## h-BN (space group P63/mmc), C on B's site next to Mg on B's site, at the measured lattice, charge +1, C1 symmetry, atom: the defect's C, with 3 N as neighbours
r2SCAN results
single-atom (Einstein) wavenumber (stiffest axis, with all other atoms held): 1290 cm-1
single-atom (Einstein) wavenumber (middle axis, with all other atoms held): 1123 cm-1
single-atom (Einstein) wavenumber (softest axis, with all other atoms held): 695 cm-1

## rutile TiO2 codoped with 1 Mg_Ti and 2 Sb_Ti per 16 f.u., energetically most favorable arrangement found, stress-free (P1), referred to the ideal rutile cell with a ≤ b
PBEsol results
remark: the same calculation in PBEsol on the r2SCAN+rVV10 structure missed its lab check; the rutile cell can't hold a distortion that may lower it
optical permittivity along a: 6.34
optical permittivity along b: 6.31
optical permittivity along c: 7.63

## Mn substituting for Ru at the Σ9 (221)[1-10] symmetric tilt grain boundary in CsCl-type RuAl, substituting on the most open Ru site, one solute atom per 0.80 nm²
r2SCAN results
remark: not checked against measurements
segregation energy from a substitutional site in bulk RuAl (negative if bound): 0.54 eV

## gaseous Zr(CF3)(OMe)3, name: trimethoxo(trifluoromethyl)zirconium
G0W0@ωB97X-D3(BJ)//ωB97X-D3(BJ) results
remark: not checked against measurements
binding energy of occupied level 19 (counted from the highest, with levels of like energy grouped): 37.9 eV
binding energy of occupied level 20 (counted from the highest, with levels of like energy grouped): 38.5 eV